Simulation summary

At the PBEsol level, trigonal Mn<sub>2</sub>MgP<sub>2</sub> [No. 164] shows a C<sub>13</sub> of 41.37 GPa, a C<sub>33</sub> of 188.6 GPa, a C<sub>44</sub> of 48.60 GPa, a largest local magnetic moment (spin contribution) of 1.040 μB, a Poisson's ratio (Hill) of 0.337 and a polycrystalline longitudinal elastic wave velocity v<sub>l</sub> of 6.089 km s⁻¹. According to optB88-vdW, Sn2BO3Br [P321] has a harmonic mean of the directional hole effective masses of 1.145 mₑ.